Calculated properties

We ran HSE06 ΔSCF on r2SCAN geometries on amorphous In-Ga-Zn-O (In:Ga:Zn = 1:2:1) (no defects introduced) (remark: such values missed their lab check; a learned potential made the glass) and found that its Δ⟨BE(O 1s) − BE(In 3d)⟩ vs crystalline In2O3, max over 8 quenched samples is 0.31 eV, its 1σ of Δ⟨E_B(O 1s) − E_B(In 3d)⟩ over 8 quenched samples is 0.09 eV, its ΔΔE_B(O 1s − Zn 2p), atom-averaged, relative to crystalline ZnO, mean over 8 quenched samples is -0.23 eV, its ΔΔE_B(O 1s − Zn 2p), atom-averaged, relative to crystalline ZnO, lowest of 8 quenched samples is -0.32 eV, its Δ⟨BE(O 1s) − BE(Zn 2p)⟩ vs crystalline ZnO, max over 8 quenched samples is -0.13 eV and its 1σ of Δ⟨E_B(O 1s) − E_B(Zn 2p)⟩ over 8 quenched samples is 0.07 eV.